Computed values

Fe2Pt, (001) film, about 11 Å thick, with Co for the outermost Fe by GGA-PBEsol → ⟨d_NN⟩ 2.501 angstrom, geometric thickness (center to center of the outermost atoms) 9.214 angstrom, separation between a replacement atom and the closest atom in the rest of the thin film 2.412 angstrom